First-principles data

Formula & Symmetry & Case & Theory & Remark & Result \\
\hline
Ni & Fm-3m & free-standing 1 nm thick (111) film, 5 atomic layers & r2SCAN on rescaled PBEsol geometries & - & maximum atomic magnetic moment 0.81 μ_B; minimum local magnetic moment (negative if antiparallel to the largest) 0.69 μ_B; net magnetic moment per 5-atom cell (sum of atomic moments) 3.89 μ_B \\
Co & P63/mmc & cleavage through a sheet of interstitial B in the (0001) plane, 4.78 B per nm² or 1 per 4 primitive cells of the plane, neutral cell, cut between atomic planes 1.98 Å apart & DFT (PBEsol) & - & largest site magnetic moment with the two halves pulled rigidly apart by 0.25 Å 1.75 μ_B; largest site magnetic moment with the two halves pulled rigidly apart by 0.45 Å 1.77 μ_B; largest site magnetic moment with the two halves pulled rigidly apart by 0.58 Å 1.78 μ_B; largest site magnetic moment with the two halves pulled rigidly apart by 0.65 Å 1.79 μ_B; largest site magnetic moment with the two halves pulled rigidly apart by 0.9 Å 1.81 μ_B; largest site magnetic moment with the two halves pulled rigidly apart by 1.4 Å 1.84 μ_B \\
NbAs & #109 & unsupported Ø 1.65 nm nanowire with [100] axial orientation, made, 42-atom Nb$_{21}$As$_{21}$ repeat unit & RPBE on rescaled r2SCAN geometries & partly reconstructed from the ideal cut; its moments gain little, and may vanish with more k-points & maximum atomic magnetic moment 0.52 μ_B; minimum local magnetic moment (negative if antiparallel to the largest) -0.09 μ_B; net magnetic moment per 42-atom cell (sum of atomic moments) 0.66 μ_B \\